Q: What does r²SCAN+rVV10 give for InCsF3 [No. 225]?
A: The volume is 20 Å3/atom.

Task: estimate the r²SCAN result for Bi3Ca2Ba6AsSe2 [No. 5].
Answer: net magnetization 0.0 Bohr magnetons per atom